Simulation summary

Experimentally, Rb2Mn(SeO4)2·6H2O (P21/c) has a size of the birefringence of 0.0164 (monoclinic Tutton's salt, single crystal, at 589 nm). Calculations on Tutton salt Rb₂Mn(SeO₄)₂·6H₂O with r2SCAN+U shifted to the HSE06 gap yield a n_∞ of 1.54, an electronic dielectric constant of 2.39, a n(589 nm) of 1.56, a zero-frequency electronic birefringence Δn(0) of 0.010, a birefringence Δn at 589 nm of 0.010 and an Abbe value of 60.
Calculations on triclinic C₁₆H₁₆N₂O (P1̄) with r2SCAN+rVV10 shifted to the HSE06 gap yield a n_∞ of 1.88, an electronic dielectric constant of 3.52, a n(589 nm) of 1.98, a zero-frequency electronic birefringence Δn(0) of 0.405, a birefringence Δn at 589 nm of 0.551 and an Abbe value of 8.8.